Calculated properties

## Ta-Nb-Rh compound Ta2Nb5Rh [I4/mmm], V_{Ta} (q = 0) center, 32-atom cell, μi = μi(pure element)
HSE06 results
remark: doubtful: it includes the strain energy of another functional's geometry
E_f: 3.8 eV

## La2Ni2O5 (lanthanum nickel oxide) [P4_2/m]
r2SCAN+rVV10 results
remark: doubtful
harmonic mean of the directional hole effective masses: 7.480 m_0

## Sr7Bi3O2 (strontium bismuth oxide) [I4/mmm], Bi_{Sr} (q = 0) center (site 3 of 3), 24-atom cell, μi = μi(pure element)
r²SCAN results
E_f: 1.9 eV

## CrTi2ZrN4 (chromium titanium zirconium nitride) [P4/mmm], V_{Zr} (q = 0) center, 32-atom supercell
PBEsol+DMFT results
max. long-lived d moment (PM state): 2.991 μ_B
largest unscreened (instantaneous) d-shell local moment: 3.280 μ_B

## PdAuSb2 (palladium gold antimonide), slab model of the (10-10) surface, ~15 Å thick
TASK results
near-Fermi-level density of states (DOS, window half-width ≈ 0.2 eV): 0.422 states/eV per atom

## NaCuZrTe3 (sodium copper zirconium telluride) [Pnma]
MACE-MPA-0+D3(BJ) (machine-learned potential) results
average volume per atom: 25 Å3/atom

## Ti-Ir-Co compound Ti3IrCo2 [P4/mmm], (101)-oriented surface, 8.4 Å thin film
r²SCAN results
remark: doubtful: it includes the strain energy of another functional's geometry
γ_surf: 2.6 J/m2

## Y-Ga-Al compound YGa3Al2 [P-3m1], V_{Y} (q = 0) center, 36-atom cell, μi = μi(pure element)
r2SCAN+D3(BJ)-ATM results
remark: doubtful: it includes the strain energy of another functional's geometry
E_f: 3.9 eV

## V-Mo-Rh compound V5Mo4Rh [P4/mmm], (101)-oriented surface, 11.9 Å thin film
HSE06 results
near-Fermi-level density of states (DOS, window half-width ≈ 0.2 eV): 0.638 states/eV per atom

## La-Cu-Ga compound La2Cu2Ga [Immm], (100)-oriented surface, 8.6 Å thin film
r2SCAN+SOC results
near-Fermi-level density of states (DOS, window half-width ≈ 0.2 eV): 0.791 states/eV per atom

## Sn2GeS2Se4, free-standing 2D crystal
PBEsol results
ionisation energy: 5.9 eV

## AgCu2SbTe4 [I-42m], V_{Ag} (q = 0) center, 40-atom supercell
HSE06 results
near-Fermi-level density of states (DOS, window half-width ≈ 0.4 eV): 0.252 states/eV per atom

## Ru-Ni-Cu compound Ru2NiCu [P2/m], V_{Cu} (q = 0) center, 32-atom supercell
r2SCAN+rVV10 results
near-Fermi-level density of states (DOS, window half-width ≈ 0.4 eV): 1.229 states/eV per atom

## W2B (tungsten boride) [I4/mcm], Pb_{W} center, with 25% lead
revTPSS results
near-Fermi-level density of states (DOS, window half-width ≈ 0.4 eV): 0.468 states/eV per atom

## Y3C2 (yttrium carbide) [R-3m], (11-20)-oriented surface, 3.6 Å thin film
r²SCAN results
near-Fermi-level density of states (DOS, window half-width ≈ 0.2 eV): 0.562 states/eV per atom

## HfSn4S9Se [Cm]
HSE06+D3(BJ) results
remark: doubtful
effective mass of electrons: 0.78 m_0

## Fe2IrCo2NiGa2 [P-4m2], neutral Ir vacancy, 32-atom cell, from the pure elements
AM05 results
remark: doubtful: it includes the strain energy of another functional's geometry
E_f: 1.6 eV

## Sr-Mg-Ag compound Sr4Mg3Ag [P4/mmm]
HISS results
near-Fermi-level density of states (DOS, window half-width ≈ 0.2 eV): 0.718 states/eV per atom

## Cu2NiSnO4 (copper nickel tin oxide) [P2/m]
PBEsol+U results
maximum spin magnetic moment on a single atom: 1.777 μ_B

## wurtzite-derived orthorhombic ZnSnN2(010) slab [Pna2_1], 10.1 Å thin film
HSE06 results
remark: doubtful: it includes the strain energy of another functional's geometry
γ_surf: 1.6 J/m2

## HgGa2Se2 (mercury gallium selenide) [C2/m], (010)-oriented surface, 5.6 Å thin film
HSE06 results
calculated lowest direct band-gap energy E_dir: 1.300 eV

## Y4AlSe2 [Cmcm], (110) surface, 7.6 Å film
PBEsol results
near-Fermi-level density of states (DOS, window half-width ≈ 0.2 eV): 0.788 states/eV per atom

## RbCd4P2As [R-3m]
WC results
C33: 64.62 GPa
C44: 22.61 GPa
Poisson's ratio (Hill): 0.292

## W6CoNi3Al6 [P-6]
EAM (force field) results
remark: doubtful: the cell and its end members may not have kept one structure
enthalpy of mixing ΔH_mix from the P-62m end members W3Co2Al3 and W3Ni2Al3: -0.035 meV per atom